Computed values

* α-cristobalite SiO2 cut along the (101) plane and hydroxylated to 4.9 Q³ Si–OH groups per nm², etch step (*O)Si(OH)3 + H2O(g) + NH3(g) → *OH + NH3(g) + Si(OH)4(g) (H2O breaking the last Si-O back bond, with NH3 as the proton's relay; once the site has reacted with 2 H2O), 1.63 nm² cell: HSE06-D3(BJ)//r2SCAN+rVV10 theoretical gap of the thin slab with its surface states (before the step) 7.71 eV, highest occupied level of the slab (before the step, relative to vacuum) -9.18 eV, lowest unoccupied level of the slab (before the step, relative to vacuum) -1.47 eV, theoretical gap of the thin slab with its surface states (after the step, with any gaseous product gone) 7.70 eV, highest occupied level of the slab (after the step, with any gaseous product gone, relative to vacuum) -9.08 eV, lowest unoccupied level of the slab (after the step, with any gaseous product gone, relative to vacuum) -1.37 eV
* ZnTe in F-43m, slip by 1/2[1-10] on (111), in the glide set: r2SCAN (remark: not checked against measurements) unstable stacking fault energy (relaxed only along the normal) 2024 mJ/m², fraction of the slip at the energy's maximum (relaxed only along the normal) 0.5, greatest restoring stress (relaxed only along the normal) 17.15 GPa
* Si2N2O in Cmc21, vacancy of O, charge -1, spin 1/2, about C1 symmetry, nucleus: O with 2 Si at 1.63 Å, 3.64 Å from the atom with the most spin: r2SCAN on HSE06 geometries quadrupole coupling eQVzz/h of ¹⁷O -4.57 MHz, net spin on the atom (in its Voronoi cell) 0.039 electrons
* pristine (-111) facet of m-HfO2, C atom (bonded to 3 H and Si; one of 3 alike) of intact adsorbed SiMe3Cl, coverage 0.76 per nm²: r2SCAN+rVV10 (remark: at best metastable, as a reacted form is lower) bond length C-H 1.09 Å, bond length C-Si 1.86 Å, height above the adsorbate-free surface's top heavy atom 4.2 Å
* amorphous In-Ga oxide (In:Ga = 3:1), O atom (bonded to 4 In; 3.35 Å from the defect) at an O vacancy (charge +2; the missing O was bonded to 3 In and 1 Ga; nearest metals In at 2.2 Å, Ga at 2.3 Å, In at 2.3 Å, In at 2.8 Å and Ga at 3.1 Å): r2SCAN (remark: such values missed their lab check; a learned potential made the glass; the sign means little, as η is near 1) quadrupole coupling C_Q of ¹⁷O -1.01 MHz, field-gradient asymmetry η 0.96
* Si in Fd-3m, no. 227, interstitial nickel atom at a 30° Shockley partial dislocation, Burgers vector 1/6⟨112⟩, line along ⟨110⟩, glide plane (111), core structure: glide set, with its core atoms paired along the line, one defect per 15.4 Å of line: dielectric-dependent r2SCAN hybrid on r2SCAN geometries (remark: the same calculation in r2SCAN missed its lab check) binding energy to the dislocation (positive if they attract, charge 0) 0.64 eV
* CH3OH* decomposition to CH3O* + H* over Ru(0001) in the presence of coadsorbed ethylcyclopentadienyl (EtCp) at 1.3 nm⁻², 1.59 nm² cell: r2SCAN+rVV10//rev-vdW-DF2 (remark: the same calculation in rev-vdW-DF2 missed its lab check on clean surfaces' barriers) activation barrier from the adsorbed reactant 0.57 eV, reverse activation barrier from the separately adsorbed products 1.31 eV
* reaction MoCp(CO)2(NO)* → Mo(CO)2(NO)* + (Cp)* on Mo(110) precovered with 1.7 (Cp) per nm², 1.75 nm² cell: rev-vdW-DF2 (remark: the barrier may be too high, as the path starts above the reactants' lowest state) Mo-C distance in the transition state (breaking bond) 2.52 Å, magnitude of the transition state's imaginary frequency (rigid slab) 57 cm-1, net Bader charge on the adsorbate in the transition state -3.18 e, zero-point correction to the forward barrier -0.12 eV
* a-InGaZnO (In:Ga:Zn = 1:1:4), O atom (bonded to 1 In, 1 Ga and 2 Zn at 1.87 to 2.17 Å), defect-free, quenched sample 2: LAK on r2SCAN geometries (remark: such values missed their lab check; a learned potential made the glass) quadrupole coupling C_Q of ¹⁷O 2.16 MHz
* O on S's site in free-standing monolayer 1T-HfS2: rev-vdW-DF2 most stable charge with Fermi level in mid gap 0.00 e
* Ba1 Nb7 O9 in P4/mmm, no. 123, r2SCAN structure: PBEsol + Boltzmann transport with a constant relaxation time (remark: the same calculation in r2SCAN missed its lab check on Hall coefficients for a constant mean free path; so anisotropic that a polycrystal's value can lie far from the mean) ordinary weak-field Hall coefficient at 295 K (negative if electron-like) (field along a) 2.23 ×10⁻¹⁰ m³/C, ordinary weak-field Hall coefficient at 295 K (negative if electron-like) (field along c) -1.55 ×10⁻¹⁰ m³/C, ordinary weak-field Hall coefficient at 295 K (negative if electron-like) (averaged over directions) 0.973 ×10⁻¹⁰ m³/C
* amorphous InGaZnO4, O atom (bonded to 2 In and 1 Ga; 3.28 Å from the defect) at an O vacancy holding two H (charge 0; as two H on metals; the missing O was bonded to 2 In, 1 Ga and 1 Zn; nearest metals In at 2.1 Å, Zn at 2.2 Å, Ga at 2.3 Å, In at 2.6 Å and Zn at 3.0 Å): r2SCAN (remark: not checked against measurements; a learned potential made the glass; with the core hole its sign may differ) initial-state O 1s binding-energy shift (relative to its element's mean in the defect-free film) 0.24 eV, initial-state O 1s binding-energy shift (relative to the same atom without the defect) 0.12 eV
* gaseous PbOCl2, name: dichlorooxolead: binary-encounter-Bethe (BEB) theory on Hartree-Fock orbitals with an ωB97M-V threshold (remark: not checked against measurements; too low, as an outer core shell is left out) total electron-impact ionization cross section at 12 eV 0.215 Å², total electron-impact ionization cross section at 15 eV 1.20 Å², total electron-impact ionization cross section at 20 eV 3.80 Å², total electron-impact ionization cross section at 30 eV 7.29 Å², total electron-impact ionization cross section at 50 eV 10.2 Å², total electron-impact ionization cross section at 70 eV 10.7 Å²
* the aqueous equilibrium [Cu(C2H4NO2)(H2O)] + C2H4NO2⁻ ⇌ [Cu(C2H4NO2)2]⁻ + H2O, ligand, in any protonation state: glycinate: ωB97M-V/SMD//B3LYP-D4 with 12 explicit outer waters plus a DLPNO-CCSD(T) correction found without them (remark: the same calculation in ωB97M-V/SMD missed its lab check; the method's mean absolute error on like measurements is 2.3 log units) log10 of the binding constant at 25 °C 6.0
* alpha-Al2O3, C_Al–O_i, charge +2, C1 symmetry, local vibrational mode: the 4th highest of 5: r2SCAN share of the mode's kinetic energy (on the defect's O) 0.35, share of the mode's kinetic energy (on an O 1.43 Å from the defect's O) 0.25, share of the mode's kinetic energy (on the defect's C) 0.14, share of the mode's kinetic energy (on an O 1.40 Å from the defect's C, the higher in share of 2 such) 0.09, share of the mode's kinetic energy (on an O 1.37 Å from the defect's C) 0.08, share of the mode's kinetic energy (on an O 1.40 Å from the defect's C, the lower in share of 2 such) 0.05
* CuCl2 (001), reaction Cu* + 2 Cl* + TMEDA(g) → Cu vacancy + CuCl2(TMEDA)(g) (TMEDA = tetramethylethylenediamine) at a top Cu atom (originally bonded to 4 Cl), 1.67 nm² cell: r2SCAN+rVV10 (remark: not checked against measurements; a lower magnetic state may exist) overall reaction energy per atom removed 1.54 eV
* decomposition of adsorbed CCHCHCHCO to adsorbed CHCHCHC and adsorbed CO on the Rh(211) surface: optB88-vdW//rev-vdW-DF2 (remark: not checked against measurements) reaction energy (each species adsorbed separately) -0.58 eV
* the gas-phase dissociation Mo(iPrCp)2 → Mo(iPrCp) + iPrCp: r2SCAN-D4//ωB97X-D3(BJ) (remark: not checked against measurements) bond dissociation energy at 0 K 5.20 eV
* clean Ir(111), C atom (in C2H5; bonded to 2 H and C, and to Ir of the surface; one of 2 alike) of the adsorbed product of the step ZnEt* → Zn* + Et* (earlier: ZnEt2 dissociates at its bond to Et), coverage 0.98 per nm²: RPBE ΔSCF on r2SCAN+rVV10 geometries (remark: its lab check passed, but had no case like this; the product may have lower forms) core-level C 1s binding energy (from the Fermi level, calibrated to one measured line) 283.05 eV
* Al1 Co1 in Pm-3m, no. 221, freestanding NW (wire axis ∥ [110], D = 0.66 nm), 12 atoms per repeat, as Al6Co6: PBEsol share of the bulk's bonds lost in the ideal cut (bonds of up to 2.93 Å) 39 %, share of undercoordinated atoms in the ideal cut 92 %
* SiO2 on polar 4H-SiC surfaces, Si atom (bonded to 4 C at 1.81 to 1.92 Å; bonded to the added C; 3.0 Å into the 4H-SiC from the interface at the Si face (0001) of 4H-SiC) at interstitial C (charge -1; spin moment 1 μB; 3.1 Å into the 4H-SiC from the interface at the Si face (0001) of 4H-SiC) in a stack: HSE06 (remark: one small model of the interface) intrinsic-atomic-orbital (IAO) charge of Si (ground state) 1.09 e
* gaseous Mo(OAc)3⁺, cation of: tris(acetato)molybdenum: ωB97M-V//ωB97X-D3(BJ) ground-state spin multiplicity 3
* adsorbed CH3NH2 on Al-terminated θ-CuAl2(001): RPBE//rev-vdW-DF2 (remark: the same calculation in rev-vdW-DF2 missed its lab check on binding energies) harmonic free energy of adsorption at 10 Pa (200 °C) 0.61 eV, harmonic free energy of adsorption at 10 Pa (300 °C) 0.86 eV, harmonic free energy of adsorption at 10 Pa (400 °C) 1.10 eV
* Cu2O(100) slab with 5.6 bridge-bonded OH per nm² (native Cu oxide model), reaction O-H* + SiMe2(NMe2)2 → O-SiMe2(NMe2)* + HNMe2 (SiMe2(NMe2)2 = bis(dimethylamino)dimethylsilane), 1.43 nm² cell, gas at 10 Pa: transition-state theory on HSE06-D3(BJ)//r2SCAN+rVV10 (remark: r2SCAN+rVV10 missed its lab check on sticking probabilities) log10 of the net rate per site in s⁻¹, ignoring competing reactions (150 °C) -3.2, log10 of the net rate per site in s⁻¹, ignoring competing reactions (250 °C) -3.1, log10 of the net rate per site in s⁻¹, ignoring competing reactions (350 °C) -3.1, log10 of the net rate per site in s⁻¹, ignoring competing reactions (450 °C) -3.1
* the gas-phase reaction Hf(OiPr)4 → Hf(OH)(OiPr)3 + propene: transition-state theory on ωB97M(2)//PBE0-D3(BJ) (remark: not checked against measurements) log10 of the high-pressure rate constant in s⁻¹ (200 °C) -16.0, log10 of the high-pressure rate constant in s⁻¹ (300 °C) -10.8, log10 of the high-pressure rate constant in s⁻¹ (400 °C) -7.0
* Wulff shape of anatase (I41/amd) TiO2, with water at a chemical potential of -1.0 eV from a free molecule's energy at 0 K, built from the faces (001), (100), (101), (110), (112): r2SCAN+rVV10 (remark: not checked against measurements) area share of the (101) faces 29 %, area share of the (001) faces 7 %, area share of the (112) faces 61 %, area share of the (100) faces 3 %, area share of the (110) faces 0.0 %
* clean W(110), reaction HfCp(NMe2)3 → Hf(C5H5)(NMe2)2* + NMe2* (HfCp(NMe2)3 = (cyclopentadienyl)tris(dimethylamido)hafnium) at a full inhibitor layer of (dimethylamino)trimethylsilane (bound by SiMe3(NMe2) → SiC5H14N* + ½ H2; 2.0 per nm²), 1.48 nm² cell: rev-vdW-DF2//r2SCAN+rVV10 (remark: not checked against measurements; from a constrained structure, not a true saddle; the inhibitors move aside, over an unknown barrier) transition-state energy (relative to the separated reactants) 2.39 eV, activation barrier (from the adsorbed state) 2.99 eV, shift of the transition-state energy by the inhibitor (inhibited less uninhibited surface, each at its best site) 4.77 eV
* scandium-doped wurtzite GaN (25% of cation sites), (0001) film at -1% biaxial strain, one quasi-random Ga36Sc12N48 cell, single domain: LDA (remark: not checked against measurements) piezoelectric constant e33 1.29 C/m², piezoelectric constant e31 -0.61 C/m², piezoelectric constant e15 -0.35 C/m², piezoelectric constant e31,f of a clamped film -1.18 C/m²
* −3.0% in-plane-strained GaN(10-10) with no spectator adsorbates, reaction NH3(g) + CH3* → NH2* + CH4(g) (exchange with a surface group; the molecule's H atom bonds to the surface group's C atom, and the rest of the molecule stays on the surface) at a surface Ga atom, a neighbouring N bears H, 1.24 nm² cell: r2SCAN+rVV10 (remark: not checked against measurements) activation barrier (from the adsorbed state) 1.60 eV, transition-state energy (relative to the separated reactants) -0.17 eV, reverse barrier (from the adsorbed products) 0.89 eV
* clean Si(001)-2×1, with its top three layers of Ge, reaction AsH3(g) → AsH2* + H* (dissociative adsorption) at the two atoms of one dimer (bare Ge and bare Ge), 2.36 nm² cell: r2SCAN+rVV10 (remark: this method missed its lab check on barriers) activation barrier (from the adsorbed state) 0.78 eV, transition-state energy (relative to the separated reactants) -0.06 eV, reverse barrier 1.67 eV
* the gas-phase reaction BH2(OiPr) → BH + iPrOH: ωB97M(2)//PBE0-D3(BJ) (remark: not checked against measurements) reaction enthalpy at 298 K 506.5 kJ/mol
* amorphous In-Zn mixed oxide with a molar In-to-Zn ratio of 1:3, Zn atom (bonded to 4 O; 3.45 Å from the defect) at an O vacancy (charge 0; the missing O was bonded to 1 In and 3 Zn; nearest metals Zn at 1.8 Å, Zn at 1.8 Å, Zn at 1.8 Å, In at 2.2 Å and Zn at 3.1 Å): r2SCAN (remark: such values missed their lab check; a learned potential made the glass; includes a lasting rearrangement of the glass) quadrupole coupling C_Q of ⁶⁷Zn -14.0 MHz, field-gradient asymmetry η 0.75